{"compound": "Pt3Te4Se2", "space_group": "R3", "method": "r²SCAN+rVV10+SOC", "formation energy [eV/atom]": -0.39}